Simulation summary

monoclinic InGaAl₈P₈Sb₂ (C2, #5) by v2-sregTM -> mean electron mass 0.40 m_e
monoclinic Ga₅Al₃As₂Sb₆ (Pm, #6), selenium incorporated on the arsenic sublattice (Se_As) (next to 2 Al and 2 Ga), site fraction 1/4 by HSE06 -> calculated gap between filled and empty levels 0.000 eV
Y2PdAu3Ga4 (P-4m2) by optPBE-vdW -> density of states within about 0.4 eV of the Fermi level 0.483 states/eV per atom
rhombohedral PtAgBi₂O₆ (R3, #146), phosphorus incorporated on the oxygen sublattice (P_O) (4-fold site), site fraction 1/18 by mBEEF (remark: doubtful: it includes the strain energy of another functional's geometry) -> substitution energy 2.34 eV
PtTeCl2 (P-1), sheet, 2 layers by TASK -> calculated band gap 1.82 eV
trigonal diplatinum silicide (P31m, #157), gold incorporated on the platinum sublattice (Au_Pt) (11-fold site), site fraction 1/18 by SevenNet-l3i5 (machine-learned potential) -> substitution energy 0.65 eV
monoclinic CuBSSe (0 1 0) (Cc, #9), slab thickness = 14.4 Å by LDA (remark: doubtful: it includes the strain energy of another functional's geometry) -> surface energy 0.61 J/m2
tetragonal Ba₂TaS₂Se₂ (1 0 0) (I4/mmm, #139), slab thickness = 7.2 Å by r2SCAN -> mean distance to the nearest neighbour 2.691 Å, distance between the film's outermost nuclei 5.097 Å, shortest distance between two atoms 2.254 Å
trigonal Ga₉TeSe₅S₃ (P3, #143), two widely spaced dopants by HSE06+D3 -> shortest distance between the two Te atoms 6.421 Å
UPd2Al3 (P6/mmm), neutral U vacancy, 36-atom cell, from the pure elements by SevenNet-0 (machine-learned potential) (remark: not the ground state) -> defect formation energy 1.46 eV
3R-indium monoselenide, nickel incorporated on the indium sublattice (Ni_In) (site 2 of 2), site fraction 1/14 by GAM (remark: doubtful) -> net spin moment of the cell 1 μB
orthorhombic ZrSnSe₄ (Imm2, #44), freestanding sheet, 1-layer by r2SCAN (remark: doubtful) -> electron affinity 4.61 eV
CuAsF5 (C2/c), sheet, 1 layer by HLE16 (remark: not the ground state) -> net moment 0.14 μB/atom
HfMn4Al (F-43m), neutral Mn vacancy, 24-atom cell by PBEsol -> density of states within about 0.4 eV of the Fermi level 1.203 states/eV per atom
monoclinic La₂Mn₂CGe₂ (0 1 0) (C2/m, #12), slab thickness = 8.2 Å by PBEsol+DMFT -> calculated band gap 0.00 eV
tetragonal SnSiGe₂ (P4̄m2, #115) by r2SCAN -> calculated gap between filled and empty levels 0.102 eV